When gaseous SeCl(OiPr) (name: chloro(isopropoxo)selenium) is calculated with ωB97M-V//ωB97X-D3(BJ), the Se 4p contribution to the orbital occupied by the extra electron at the optimized anion geometry is 82 %, the Cl 3p contribution to the orbital occupied by the extra electron at the optimized anion geometry is 12 % and the root-mean-square (RMS) radius of the orbital occupied by the extra electron in the geometry-optimized anion is 1.7 Å.